{"formula": "LaPd2Ga3", "sg": "P6/mmm", "xc": "DFT (r2SCAN)", "unscreened plasma frequency [eV]": 5.58, "root-mean-square Fermi velocity [×10⁵ m/s]": 7.56, "interconnect figure of merit ρλ [×10⁻¹⁶ Ω m²]": 12.8, "plasma frequency along the direction where it is lowest [eV]": 4.88, "maximum Drude plasma frequency [eV]": 5.90, "product of bulk resistivity and mean free path (ρ_0λ) along the optimal axis [×10⁻¹⁶ Ω m²]": 11.4}
{"formula": "Pd4 Sb4 Sr3", "sg": "Pmmm", "xc": "r²SCAN+rVV10", "unscreened plasma frequency [eV]": 3.21, "root-mean-square Fermi velocity [×10⁵ m/s]": 5.88, "interconnect figure of merit ρλ [×10⁻¹⁶ Ω m²]": 29.4, "plasma frequency along the direction where it is lowest [eV]": 2.90, "maximum Drude plasma frequency [eV]": 3.73, "product of bulk resistivity and mean free path (ρ_0λ) along the optimal axis [×10⁻¹⁶ Ω m²]": 22.7}
{"formula": "Sr5Al", "sg": "P4/mmm", "xc": "DFT (r2SCAN)", "unscreened plasma frequency [eV]": 1.94, "root-mean-square Fermi velocity [×10⁵ m/s]": 4.72, "interconnect figure of merit ρλ [×10⁻¹⁶ Ω m²]": 71.5, "plasma frequency along the direction where it is lowest [eV]": 0.07, "maximum Drude plasma frequency [eV]": 2.38, "product of bulk resistivity and mean free path (ρ_0λ) along the optimal axis [×10⁻¹⁶ Ω m²]": 47.8}
{"formula": "Mg2Ni3IrSi4", "sg": "P-4m2", "xc": "DFT (r2SCAN)", "unscreened plasma frequency [eV]": 4.77, "root-mean-square Fermi velocity [×10⁵ m/s]": 6.35, "interconnect figure of merit ρλ [×10⁻¹⁶ Ω m²]": 14.3, "plasma frequency along the direction where it is lowest [eV]": 3.36, "maximum Drude plasma frequency [eV]": 5.34, "product of bulk resistivity and mean free path (ρ_0λ) along the optimal axis [×10⁻¹⁶ Ω m²]": 11.3}
{"formula": "Be2 Sc1 Si2 Ti1", "sg": "P-3m1", "xc": "DFT (r2SCAN)", "unscreened plasma frequency [eV]": 4.19, "root-mean-square Fermi velocity [×10⁵ m/s]": 4.96, "interconnect figure of merit ρλ [×10⁻¹⁶ Ω m²]": 14.4, "plasma frequency along the direction where it is lowest [eV]": 3.88, "maximum Drude plasma frequency [eV]": 4.34, "product of bulk resistivity and mean free path (ρ_0λ) along the optimal axis [×10⁻¹⁶ Ω m²]": 13.2}
{"formula": "BiPaV2O8", "sg": "I-4m2", "xc": "DFT (r2SCAN)", "unscreened plasma frequency [eV]": 0.34, "root-mean-square Fermi velocity [×10⁵ m/s]": 0.93, "interconnect figure of merit ρλ [×10⁻¹⁶ Ω m²]": 435, "plasma frequency along the direction where it is lowest [eV]": 0.33, "maximum Drude plasma frequency [eV]": 0.34, "product of bulk resistivity and mean free path (ρ_0λ) along the optimal axis [×10⁻¹⁶ Ω m²]": 434}
{"formula": "Ge3 Ir4 La2 Sn1", "sg": "P-4m2", "xc": "DFT (r2SCAN)", "unscreened plasma frequency [eV]": 3.79, "root-mean-square Fermi velocity [×10⁵ m/s]": 4.79, "interconnect figure of merit ρλ [×10⁻¹⁶ Ω m²]": 17.4, "plasma frequency along the direction where it is lowest [eV]": 2.30, "maximum Drude plasma frequency [eV]": 4.35, "product of bulk resistivity and mean free path (ρ_0λ) along the optimal axis [×10⁻¹⁶ Ω m²]": 13.5}
{"formula": "Au2 Pd3 Pt2", "sg": "P-1", "xc": "DFT (r2SCAN)", "unscreened plasma frequency [eV]": 4.09, "root-mean-square Fermi velocity [×10⁵ m/s]": 2.82, "interconnect figure of merit ρλ [×10⁻¹⁶ Ω m²]": 10.6, "plasma frequency along the direction where it is lowest [eV]": 3.70, "maximum Drude plasma frequency [eV]": 4.39, "product of bulk resistivity and mean free path (ρ_0λ) along the optimal axis [×10⁻¹⁶ Ω m²]": 9.24}
{"formula": "Co1 Ge1 Rh4 Zn2", "sg": "P4/mmm", "xc": "DFT (r2SCAN)", "unscreened plasma frequency [eV]": 4.02, "root-mean-square Fermi velocity [×10⁵ m/s]": 5.81, "interconnect figure of merit ρλ [×10⁻¹⁶ Ω m²]": 21.1, "plasma frequency along the direction where it is lowest [eV]": 3.83, "maximum Drude plasma frequency [eV]": 4.10, "product of bulk resistivity and mean free path (ρ_0λ) along the optimal axis [×10⁻¹⁶ Ω m²]": 19.0}
{"formula": "Ag1 Au3 Mg4", "sg": "R-3m", "xc": "DFT (r2SCAN)", "unscreened plasma frequency [eV]": 7.83, "root-mean-square Fermi velocity [×10⁵ m/s]": 12.4, "interconnect figure of merit ρλ [×10⁻¹⁶ Ω m²]": 10.3, "plasma frequency along the direction where it is lowest [eV]": 7.47, "maximum Drude plasma frequency [eV]": 8.01, "product of bulk resistivity and mean free path (ρ_0λ) along the optimal axis [×10⁻¹⁶ Ω m²]": 9.91}
{"formula": "DyRhGe", "sg": "Pnma", "xc": "DFT (r2SCAN)", "unscreened plasma frequency [eV]": 3.10, "root-mean-square Fermi velocity [×10⁵ m/s]": 4.15, "interconnect figure of merit ρλ [×10⁻¹⁶ Ω m²]": 22.1, "plasma frequency along the direction where it is lowest [eV]": 2.68, "maximum Drude plasma frequency [eV]": 3.57, "product of bulk resistivity and mean free path (ρ_0λ) along the optimal axis [×10⁻¹⁶ Ω m²]": 16.1}
{"formula": "Ti3WNi2", "sg": "P4/mmm", "xc": "DFT (r2SCAN)", "unscreened plasma frequency [eV]": 4.41, "root-mean-square Fermi velocity [×10⁵ m/s]": 3.16, "interconnect figure of merit ρλ [×10⁻¹⁶ Ω m²]": 8.55, "plasma frequency along the direction where it is lowest [eV]": 3.72, "maximum Drude plasma frequency [eV]": 4.72, "product of bulk resistivity and mean free path (ρ_0λ) along the optimal axis [×10⁻¹⁶ Ω m²]": 7.03}